In experiments on TiO2 (I41/amd), the formation enthalpy is -941.4 kJ/mol (anatase, 298 K). When anatase (titanium(IV) oxide) is calculated with optB88-vdW, the formation energy from the elements is -3.32 eV atom⁻¹.